* gas-phase formation of Hf(SiH3)I3 and SiH3I from HfI4 and Si2H6 by silylation: transition-state theory with Eckart tunneling on ωB97M-V//ωB97X-D3(BJ) (remark: not checked against measurements) log10 of the reaction efficiency k/k_coll at 100 °C in the high-pressure limit -24.7, log10 of the reaction efficiency k/k_coll at 200 °C in the high-pressure limit -20.5, log10 of the reaction efficiency k/k_coll at 300 °C in the high-pressure limit -17.8, log10 of the reaction efficiency k/k_coll at 400 °C in the high-pressure limit -15.9
* gas-phase formation of Nb(SiCl3)F4 and SiCl3F from NbF5 and Si2Cl6 by silylation: transition-state theory with Eckart tunneling on ωB97M-V//ωB97X-D3(BJ) (remark: not checked against measurements) log10 of the reaction efficiency k/k_coll at 100 °C in the high-pressure limit -23.1, log10 of the reaction efficiency k/k_coll at 200 °C in the high-pressure limit -19.5, log10 of the reaction efficiency k/k_coll at 300 °C in the high-pressure limit -17.1, log10 of the reaction efficiency k/k_coll at 400 °C in the high-pressure limit -15.3
* metathesis reaction TiI4 + Zn(C2H5)2 → Ti(C2H5)I3 + Zn(C2H5)I in the gas phase: transition-state theory with Eckart tunneling on ωB97M-V//ωB97X-D3(BJ) (remark: not checked against measurements; part of the path wasn't followed, so the barrier may be higher; overstated, as the saddle lies below the reactants) log10 of the reaction efficiency k/k_coll at 100 °C in the high-pressure limit -5.4, log10 of the reaction efficiency k/k_coll at 200 °C in the high-pressure limit -5.5, log10 of the reaction efficiency k/k_coll at 300 °C in the high-pressure limit -5.6, log10 of the reaction efficiency k/k_coll at 400 °C in the high-pressure limit -5.6
* the gas-phase reaction WCl5 + Si(NH2)(OSiH3)3 → W(NH2)Cl4 + SiCl(OSiH3)3, second reactant: a molecular model of an amino group on oxide; surface modeled: silicon oxynitride: transition-state theory with Eckart tunneling on ωB97M-V//ωB97X-D3(BJ) (remark: not checked against measurements; overstated, as the saddle lies below the reactants; strong spin-orbit coupling is left out) log10 of the reaction efficiency k/k_coll at 100 °C in the high-pressure limit -6.8, log10 of the reaction efficiency k/k_coll at 200 °C in the high-pressure limit -6.9, log10 of the reaction efficiency k/k_coll at 300 °C in the high-pressure limit -7.0, log10 of the reaction efficiency k/k_coll at 400 °C in the high-pressure limit -7.0